- In$_{3}$ScSi$_{4}$O$_{14}$ in R-3m: r2SCAN meta-GGA (remark: doubtful: the cell and its end members may not have kept one structure) ΔH$_{mix}$ relative to In$_{2}$Si$_{2}$O$_{7}$ (Fd-3m) and Sc$_{2}$Si$_{2}$O$_{7}$ (Fd-3m) 7.045 meV atom⁻¹
- InSc$_{3}$Si$_{4}$O$_{14}$ in R-3m: HSE06 hybrid DFT (remark: doubtful: it includes the strain energy of another functional's geometry) ΔH$_{mix}$ relative to In$_{2}$Si$_{2}$O$_{7}$ (Fd-3m) and Sc$_{2}$Si$_{2}$O$_{7}$ (Fd-3m) 7.7 meV atom⁻¹